DFT results

Task: estimate the PBEsol result for the Σ17 [001] symmetric tilt grain boundary on the (410) plane of diamond-type Si (remark: from thin grains and few k-points, so it can be tenths of an eV off).
Answer: calculated band gap 0.87 eV